First-principles data

clean (110) surface of molybdenum, H2 adsorbed on a full inhibitor layer of 3-hexyne (bound by hexyne → C6H9* + ½ H2; 3.3 per nm²), 1.54 nm² surface unit cell | r2SCAN+rVV10 (remark: the reference surface relaxed to a lower form) | shortest distance from the molecule's H to the surface's Mo 1.87 angstrom | maximum H–H bond elongation in the adsorbed molecule relative to the free molecule 16 % | net molecular charge in the adsorbed state (Bader partitioning) -0.15 e